Computed values

amorphous In-Zn mixed oxide with a molar In-to-Zn ratio of 1:3, Zn atom (bonded to 4 O; 2.30 Å from the defect) at interstitial H (charge -1; as a hydroxyl; nearest metals Zn at 2.3 Å, Zn at 2.3 Å, Zn at 2.4 Å, Zn at 2.5 Å and Zn at 2.7 Å) / r2SCAN (remark: not checked against measurements; a learned potential made the glass; it may ionize in a larger cell; metals trap two of the electrons, and in HSE06 such forms are almost never as stable as charge +1; includes a lasting rearrangement of the glass; without the cell's charged background, about 0.2 eV higher per unit of positive charge; with the core hole its sign may differ) / initial-state Zn 1s core-level shift (CLS) from the mean Zn binding energy in the defect-free film: -0.25 eV / Zn 1s BE shift (initial state only, same atom, defective minus pristine): -0.47 eV
low-density a-InGaZnO₄ (ρ = 5.24 g/cm³), Zn atom (bonded to 4 O; 3.20 Å from the defect) at an O vacancy (charge +2; the missing O was bonded to 1 In, 1 Ga and 1 Zn; nearest metals In at 2.2 Å, Zn at 2.7 Å, Ga at 2.8 Å, Zn at 3.0 Å and Zn at 3.2 Å) / r2SCAN (remark: not checked against measurements; a learned potential made the glass; without the cell's charged background, about 0.2 eV higher per unit of positive charge; with the core hole its sign may differ) / initial-state Zn 1s core-level shift (CLS) from the mean Zn binding energy in the defect-free film: -0.14 eV / Zn 1s BE shift (initial state only, same atom, defective minus pristine): 0.01 eV
amorphous In-Ga-Zn oxide (In:Ga:Zn = 1:3:6), Zn atom (bonded to 3 O; to 4 O without the defect; 1.66 Å from the defect) at an O vacancy (charge 0; the missing O was bonded to 4 Zn; nearest metals Zn at 1.6 Å, Zn at 1.7 Å, Zn at 1.8 Å, Zn at 1.9 Å and Zn at 2.7 Å) / r2SCAN (remark: not checked against measurements; a learned potential made the glass; with the core hole its sign may differ) / initial-state Zn 1s core-level shift (CLS) from the mean Zn binding energy in the defect-free film: 0.94 eV / Zn 1s BE shift (initial state only, same atom, defective minus pristine): 0.96 eV
amorphous Ga-Zn oxide (Ga:Zn = 1:1), Zn atom (bonded to 4 O; to 5 O without the defect; 3.64 Å from the defect) at an O vacancy (charge +2; the missing O was bonded to 1 Ga and 3 Zn; nearest metals Zn at 2.0 Å, Zn at 2.3 Å, Zn at 2.5 Å, Ga at 3.2 Å and Ga at 3.2 Å) / r2SCAN (remark: not checked against measurements; a learned potential made the glass; includes a lasting rearrangement of the glass; without the cell's charged background, about 0.2 eV higher per unit of positive charge; with the core hole its sign may differ) / initial-state Zn 1s core-level shift (CLS) from the mean Zn binding energy in the defect-free film: 0.91 eV / Zn 1s BE shift (initial state only, same atom, defective minus pristine): 0.69 eV
amorphous 1:1:4 indium-gallium-zinc oxide, Zn atom (bonded to 4 O; 3.94 Å from the defect) at interstitial H (charge -1; as a hydroxyl; nearest metals Zn at 2.5 Å, Zn at 2.6 Å, In at 2.7 Å, In at 2.8 Å and Zn at 2.9 Å) / r2SCAN (remark: not checked against measurements; a learned potential made the glass; it may ionize in a larger cell; metals trap two of the electrons, and in HSE06 such forms are almost never as stable as charge +1; without the cell's charged background, about 0.2 eV higher per unit of positive charge; with the core hole its sign may differ) / initial-state Zn 1s core-level shift (CLS) from the mean Zn binding energy in the defect-free film: -0.01 eV / Zn 1s BE shift (initial state only, same atom, defective minus pristine): 0.04 eV
amorphous Ga-Zn mixed oxide with a molar Ga-to-Zn ratio of 1:5, Zn atom (bonded to 4 O; 3.67 Å from the defect) at an O vacancy holding one H (charge +1; as H on metal; the missing O was bonded to 2 Ga and 1 Zn; nearest metals Ga at 1.7 Å, Zn at 1.8 Å, Ga at 3.0 Å, Zn at 3.5 Å and Zn at 3.5 Å) / r2SCAN (remark: not checked against measurements; a learned potential made the glass; includes a lasting rearrangement of the glass; without the cell's charged background, about 0.2 eV higher per unit of positive charge; with the core hole its sign may differ) / initial-state Zn 1s core-level shift (CLS) from the mean Zn binding energy in the defect-free film: 0.27 eV / Zn 1s BE shift (initial state only, same atom, defective minus pristine): -0.33 eV
amorphous 2:2:1 indium-gallium-zinc oxide, Zn atom (bonded to 5 O; 2.75 Å from the defect) at interstitial H (charge +1; as a hydroxyl; nearest metals In at 2.5 Å, In at 2.7 Å, In at 2.7 Å, In at 2.7 Å and Zn at 2.7 Å) / r2SCAN (remark: not checked against measurements; a learned potential made the glass; includes a lasting rearrangement of the glass; without the cell's charged background, about 0.2 eV higher per unit of positive charge; with the core hole its sign may differ) / initial-state Zn 1s core-level shift (CLS) from the mean Zn binding energy in the defect-free film: -0.29 eV / Zn 1s BE shift (initial state only, same atom, defective minus pristine): 0.12 eV